Computed values

## AgFeO2 (R-3m), Mn substituting for Fe, 25% Mn
RPBE results
electronic density of states near the Fermi level (within about 0.4 eV): 0.532 states/eV per atom
spin polarization around the Fermi energy: -73.19 %
net μ_spin per cell: 5.408 Bohr magnetons
largest single-site spin moment (m_max): 2.292 Bohr magnetons

## SnSi2Ge3 (P3m1), neutral Ge vacancy (next to 4 Si), 24-atom cell, from the pure elements
DFT-PBE results
defect formation enthalpy ΔHf: 2.36 eV

## Al4P3Sb (Amm2, orthorhombic)
LAK results
calculated widest DOS gap near the Fermi level EF: 0.971 eV
calculated occupied-unoccupied gap: 0.971 eV

## niobium vanadium oxide (Nb3VO8) (C222, orthorhombic)
DFT-PBEsol results
volume per atom: 11.2 A^3/atom